PBEsol ΔSCF on r2SCAN+rVV10 geometries gives a surface Ti atom (bonded to H and 5 N; 0.1 Å below the adsorbate-free surface's top heavy atom) beside intact adsorbed SiH(NMe2)3 on bare TiN(100) surface (coverage 0.86 per nm²) (remark: its lab check passed, but had no case like this; its calibration, in a metal, may not carry over) a core-level Ti 2p3/2 binding energy (from the Fermi level, calibrated to one measured line) of 454.74 eV.